- SrZrCu4Si4 [P4mm], using the SrZrPd4Si4 cell parameters: DFT (PBEsol) near-Fermi-level density of states (DOS, window half-width ≈ 0.2 eV) 0.291 states/eV per atom
- VPt2Se4Te2 [C2/m]: PBE+D3(BJ) near-Fermi-level density of states (DOS, window half-width ≈ 0.2 eV) 0.549 states/eV per atom, spin polarization P close to the Fermi level 59.73 %, maximum local spin moment 1.525 Bohr magnetons